magnesium monoxide (Fm3̄m, cubic) ((111) in-plane biaxial strain of +1%) was studied in PBEsol, where its strain energy equals 2.052 meV per atom and its average of the two in-plane principal stresses (tension taken as positive) equals 3.805 GPa.
Within PET-OMat-S (machine-learned potential), SnSi3 (P-4m2) (-0.8% uniaxial strain along [100]) is found to have a strain energy of 0.534 meV per atom and a uniaxial stress (tension positive) of -0.882 GPa.